r²SCAN+rVV10//rev-vdW-DF2 gives the surface reaction Ir(CH2CHCH2)3_ads → Ir(CH2CHCH2)2_ads + CH2CHCH2_ads over Ir(100) (remark: the same calculation in rev-vdW-DF2 missed its lab check) an activation energy from the adsorbed reactant of 0.63 eV and an apparent activation barrier, referenced to the gas-phase reactant of -1.58 eV.

optB88-vdW//rev-vdW-DF2 gives the elementary step SiHCl3* → SiCl3* + H* on the Si-terminated (111) surface of CoSi2 at a preadsorbed Si coverage of 16.1 nm⁻² (1.12 nm² cell) (remark: the same calculation in rev-vdW-DF2 missed its lab check on clean surfaces' barriers) an activation energy from the adsorbed reactant of 0.69 eV, an apparent activation barrier, referenced to the gas-phase reactant of 0.23 eV and a ΔETS relative to the clean surface (gas-phase reference for both) of 0.03 eV.

optB88-vdW//rev-vdW-DF2 gives the reaction AlH3(N(CH3)3)* → AlH2(N(CH3)3)* + H* on Ru(0001) precovered with 9.8 O per nm² (1.02 nm² cell) (remark: the same calculation in rev-vdW-DF2 missed its lab check on clean surfaces' barriers; it may split as it lands; the layer rearranges into a higher form than its reference, and a lower one may exist) an activation energy from the adsorbed reactant of 0.52 eV.

optB88-vdW//rev-vdW-DF2 predicts that the reaction Rh(acac)(cod)* → Rh(cyclo[CCH2CH2CHCHCH2CH2CH])(acac)* + H* on Rh(211) precovered with 7.9 NH per nm² (1.78 nm² cell, acac: acetylacetonate, cod: 1,5-cyclooctadiene) (remark: the same calculation in rev-vdW-DF2 missed its lab check on clean surfaces' barriers; the surface itself rearranges; the layer rearranges into a higher form than its reference, and a lower one may exist) has an activation energy from the adsorbed reactant of 1.41 eV.

rev-vdW-DF2 predicts that the reaction Al(CH3)F* → AlF* + CH3* on Al-terminated NiAl(100) (remark: this method missed its lab check) has an activation energy from the adsorbed reactant of 0.52 eV.

optB88-vdW//rev-vdW-DF2 gives I transfer to the surface (SiH2I2* → SiH2I* + I*) on the Si-terminated (112) slab of tetragonal MoSi2 with a preadsorbed Cl layer of 8.1 atoms nm⁻² (1.24 nm² cell) (remark: the same calculation in rev-vdW-DF2 missed its lab check on clean surfaces' barriers; the surface itself rearranges; the layer has a lower arrangement that the search missed; the layer rearranges into a higher form than its reference, and a lower one may exist; may include a further rebuilding of the surface; the barrier may be too low, as DFT didn't follow the whole path) an activation energy from the adsorbed reactant of 2.29 eV.

RPBE//rev-vdW-DF2 gives the reaction Al(Cp)* → Al* + (Cp)* on Al-terminated Ni2Al3(10-11) an activation energy from the adsorbed reactant of 0.65 eV and an apparent activation barrier, referenced to the gas-phase reactant of -0.68 eV.

RPBE//rev-vdW-DF2 gives Al(N(CH3)2)3I* ⟶ Al(N(CH3)2)2I* + N(CH3)2* over Al-terminated D023-ZrAl3(110) an activation energy from the adsorbed reactant of 0.67 eV.